revPBE gives antiperovskite Fe3GaN (FM state) (remark: doubtful: it includes the strain energy of another functional's geometry) an E_form of -0.06 eV per atom.
DFT (PBEsol) predicts that B8CuMn [C2/m, monoclinic] has an E_form of 0.13 eV per atom.
PET-OMat-S (machine-learned potential) predicts that AlGaInP3 [P3m1, trigonal] has an E_form of -0.40 eV per atom.
DFT (PBE) predicts that Co8GeSi7 [Pm] has an E_form of -0.48 eV per atom.
DFT (PBE) predicts that O4RbScTi [I4mm, tetragonal] (remark: doubtful: it includes the strain energy of another functional's geometry) has an E_form of -2.62 eV per atom.
PW91 predicts that NiAs-type nickel selenide (remark: doubtful: it includes the strain energy of another functional's geometry) has an E_form of -0.23 eV per atom. As measured, NiSe (phase not stated) has a formation enthalpy of -14.1 kcal/mol (298 K).
DFT (PBE) gives FeMnNi3Pd3 [Amm2, orthorhombic] an E_form of -0.11 eV per atom.
PET-OMat-S (machine-learned potential) gives CoGeNi3Si [P3m1, trigonal] an E_form of -0.34 eV per atom.